Simulation summary

* HfRhIrAl in F-43m: r2SCAN magnetisation 0.068 T, spin polarisation at Fermi level -26 %